Simulation summary

When a (110)-oriented film of Zr3Se (ca. 8 Å thick, outermost zirconium exchanged for tin) is calculated with HSE06, the electron work function is 4.3 eV. We ran r2SCAN on the (0001) surface of Sr3MnN3 [P63/m, hexagonal] (10.4 Å thick film) (remark: doubtful) and found that its electron work function is 2.5 eV. When the (110) surface of WRu2Zn [P4/mmm] (8.6 Å film) is calculated with vdW-DF3-opt1, the electron work function is 5.1 eV. When a (100)-oriented film of GaSb (ca. 14 Å thick, outermost antimony exchanged for bismuth) is calculated with LDA, the electron work function is 4.4 eV. We ran HSE12s+SOC on the (110) surface of Ta4WMo [P4/mmm] (6.8 Å film) and found that its electron work function is 4.8 eV. When the (110) surface of Zr4CoAg [P4/mmm, tetragonal] (6.8 Å thick film) is calculated with HSE06 (remark: doubtful), the electron work function is 3.8 eV. We ran HISS on the (11-20) surface of C40 VSi2 [P6222] (9.8 Å film) and found that its electron work function is 4.5 eV. Experimentally, VSi2 (P6222) has a work function of 3.2 eV (298 K). When the (10-11) surface of In2Se [P-3m1, trigonal] (8.9 Å thick film) is calculated with HSE06, the electron work function is 3.7 eV. When the (001) surface of Nb8Pd [Fmmm, orthorhombic] (13.7 Å thick film) is calculated with r2SCAN, the electron work function is 4.6 eV. We ran HISS on the (001) surface of Ta4Pd [Fmmm] (11.1 Å film) and found that its electron work function is 5.2 eV. When the (0001) surface of ScAl2Si2 [P-3m1, trigonal] (18.5 Å thick film) is calculated with LDA, the electron work function is 4.3 eV. When the (001) surface of body-centered tetragonal Ga (11.2 Å thick film) is calculated with HSE12s, the electron work function is 4.1 eV. Measurements on Ga (orthorhombic, Cmce) find a work function of 4.2 eV. When the (311) surface of BaBi3 [Pm-3m, cubic] (4.6 Å thick film) is calculated with HSE12s (remark: doubtful), the electron work function is 2.8 eV. When the (110) surface of Y4CoAg [C2/c] (13.5 Å film) is calculated with LDA, the electron work function is 3.4 eV. When a (010)-oriented film of MgSc3Zn (thickness ≈ 10 Å, indexed as {001} in the underlying tetragonal cell, Lu substituted for the outermost Sc) is calculated with r2SCAN, the electron work function is 3.4 eV. We ran r2SCAN on the (11-20) surface of Bi2Sb2Te3 [R-3m, rhombohedral] (4.4 Å thick film) and found that its electron work function is 4.3 eV.